Simulation summary

Q: What does r²SCAN give for Ir4CuB3 (iridium copper boride) (Pmmm)?
A: The compression modulus is 282 GPa.

Q: What does r²SCAN give for the Y-Zn-Sn compound Y12Zn6Sn (Im-3)?
A: The compression modulus is 54 GPa.

Q: What does r²SCAN give for Mn2RuN (manganese ruthenium nitride) (R3m)?
A: The compression modulus is 169 GPa.

Q: What does r²SCAN give for Sr3LaPt2 (C2/m)?
A: The compression modulus is 28 GPa.

Q: What does r2SCAN+U give for MgFeAlO4 (magnesium iron aluminum oxide) (P4_122)?
A: The compression modulus is 198 GPa.

Q: What does r²SCAN give for ordered Ba0.8Ca0.2F2 (I4/m)?
A: The compression modulus is 65 GPa.

Q: What does r²SCAN give for Ti2TaNb (Cmcm)?
A: The compression modulus is 145 GPa.

Task: estimate the r²SCAN result for the Ti-Nb-Pd compound TiNb2Pd (P4mm).
Answer: compression modulus 168 GPa

Q: What does r²SCAN give for Ba2AuO3 (Cmcm)?
A: The compression modulus is 78 GPa.

Task: estimate the r²SCAN result for the Ba-Sr-Al-Sn compound BaSr2Al2Sn2 (Immm).
Answer: compression modulus 38 GPa

Q: What does r²SCAN give for Ba3GeO5 (P4/ncc)?
A: The compression modulus is 62 GPa.

Task: estimate the r2SCAN+rVV10 result for C5H7CdCl2N3O3 (P-1).
Answer: compression modulus 20 GPa